DFT results

When the silver cobalt fluoride Ag2CoF5 [No. 15] is calculated with PBE+U, the formation energy from the elements is -1.8 eV atom⁻¹.